First-principles data

Within r2SCAN+rVV10 with HSE06 band edges, a MnPt(110) contact to BiF3(101) (remark: this method failed a lab check: a barrier's change between two metals on one substrate) is found to have an EF − Ev at the interface of 4.06 eV.